Calculations on the reaction SiH3N(CH3)2* → SiH2N(CH3)2* + H* on Si-terminated IrSi(011) (axes b < a < c) precovered with 2.5 CH2CHCH2 per nm² (in-plane cell area 1.57 nm²) with rev-vdW-DF2 (remark: the layer rearranges into a higher form than its reference, and a lower one may exist) yield a dTS(Si-H), breaking bond of 1.57 Å, a magnitude of the imaginary vibrational wavenumber at the saddle point, slab kept rigid of 44 1/cm, a net QTAIM charge on the adsorbate in the transition state of -0.04 e and a ΔZPE‡ (forward) of -0.04 eV.
With r2SCAN+rVV10//rev-vdW-DF2, we obtain for N2 adsorbed on Ir(111) precovered with 1.9 (MeCp) per nm² (1.61 nm² cell) (remark: the same calculation in rev-vdW-DF2 missed its lab check on clean surfaces) an Ead (negative = bound) of -0.70 eV.